r2SCAN+rVV10 predicts that the reaction B-O + H2 → B-H + H-O of one molecule with one B-O bond in BPSG oxide with atomic ratios B/Si = 3/14 and P/Si = 2/14 (simulation cell Si28B6P4O75) (molecule still unreacted next to one typical bond of 1.35 Å, first shell of 3 O around the attacked B and 1 B + 1 Si around the departing O, whose bond angle is 142°) (remark: the glass is a bond-switching model) has a B–O distance (attacked atom to leaving atom) of 1.35 Å, an interatomic distance from the attacked B center to the attacking H of the reacting molecule of 4.20 Å, a distance between the molecule's attacking and transferred hydrogen atoms of 0.75 Å and a separation between the departing oxygen and the hydrogen being transferred of 3.55 Å. r2SCAN+rVV10 predicts that the reaction B-O + HF → B-F + H-O of one molecule with one B-O bond in borosilicate glass (Si30B8O72 model, Si:B = 15:4) (at one 1.37 Å bond picked for a low transition state, with the attacked B bonded to 3 O, and the leaving O to 1 B and 1 Si at an angle of 124° to the bond, in the product) (remark: the glass is a bond-switching model) has a B–O distance (attacked atom to leaving atom) of 2.40 Å, a B(attacked)–F(molecule) distance of 1.35 Å, a F(molecule)–H(transferred) distance of 2.42 Å and a separation between the departing oxygen and the hydrogen being transferred of 0.97 Å.